Task: estimate the ωB97M-V/SMD//B3LYP-D4 with no outer waters result for aqueous [Bi(C10H12N2O8)(H2O)2]⁻ (dodecahedral, singlet, ligand bound by 2 amine N and 4 carboxyl O; ligand, in any protonation state: ethylenediaminetetraacetate).
Answer: HOMO energy level (E$_{HOMO}$) -9.117 eV, energy of the lowest unoccupied molecular orbital (which may be diffuse) 0.744 eV, continuum solvation energy -359.1 kJ mol⁻¹ and electric dipole moment μ (centre-of-mass origin) 4.61 D

Task: estimate the ωB97M-V/SMD//B3LYP-D4 with no outer waters result for [Fe(CH$_2$N$_5$)(OH)(H$_2$O)$_4$](aq) (octahedral, quintet, ligand bound by 1 ring N; ligand, in any protonation state: 5-aminotetrazolate).
Answer: HOMO energy level (E$_{HOMO}$) -8.168 eV, energy of the lowest unoccupied molecular orbital (which may be diffuse) 0.606 eV, continuum solvation energy -183.8 kJ mol⁻¹ and μ 9.87 D